Calculated properties

We ran DLPNO-CCSD(T)/CBS//B3LYP-D4 plus ωB97M-V/SMD solvation on the aqueous reaction H3PO4 + Sn(OH)3(OSi(OH)3) → Si(OH)3(OP(O)(OH)2) + Sn(OH)4 (undissociated molecules at 1 mol/L in pure water, no explicit solvent) (remark: checked against only a few measurements) and found that its reaction Gibbs energy ΔrG at 25 °C is 0.4 kJ mol⁻¹.

We ran ωB97M-V/C-PCM//B3LYP-D4 on the aqueous reaction HF + H16Si10 (SMILES [SiH2]1[SiH]2[SiH2][SiH]3[SiH2][SiH]1[SiH2][SiH]([SiH2]2)[SiH2]3) → H15FSi10 (SMILES F[Si]12[SiH2][SiH]3[SiH2][SiH]([SiH2][SiH]([SiH2]3)[SiH2]1)[SiH2]2) + H2 (1 M in pure H2O, no dissociation, no explicit solvent waters) (remark: checked against only a few measurements) and found that its reaction Gibbs energy ΔrG at 25 °C is -73.7 kJ mol⁻¹.